First-principles data

Within r2SCAN, an O atom (bonded to 1 In and 2 Ga; 2.93 Å from the defect) at interstitial H (charge -1; as a hydroxyl; nearest metals Ga at 2.5 Å, In at 2.5 Å, Ga at 2.5 Å, Ga at 2.8 Å and In at 2.9 Å) in amorphous InGaO_x (In/Ga = 1/5) (remark: such values missed their lab check; a learned potential made the glass; metals trap two of the electrons, and in HSE06 such forms are almost never as stable as charge +1) is found to have a quadrupole coupling C_Q of ¹⁷O of 5.57 MHz and a field-gradient asymmetry η of 0.54.